PET-OMat corrected by r²SCAN predicts that B-type Pr2O3 (temperature: 1600) has a thermal expansion anisotropy (α_max − α_min along the cell axes) from 300 K to 1600 K in MD with a DFT-corrected potential of 3.9 ppm/°C.